First-principles data

When triclinic Na$_{3}$Mn$_{2}$Cl$_{8}$ (P$\bar{1}$) is calculated with r2SCAN+U+rVV10, the formation energy from the elements is -1.71 eV per atom.